Simulation summary

copper (Cu) [I4/mmm, No. 139], pressurized to 9 GPa by SevenNet-l3i5 (machine-learned potential) => ΔH relative to the hexagonal close-packed structure 29.50 meV per atom